Simulation summary

[HSE06] amorphous Al2O3/amorphous InGaZnO4 heterostructure, Al atom (bonded to 4 O at 1.68 to 1.87 Å; 3.0 Å from the defect's centre; 1.9 Å into the amorphous Al2O3 from the interface) at an O vacancy with added S (charge +6; 0.9 Å into the amorphous InGaZnO4 from the interface) in a stack (remark: one small model of the interface; includes a wider rearrangement of the stack; an unsure alignment; atoms move off their sites): ground-state Al partial charge from intrinsic atomic orbitals = 1.34 e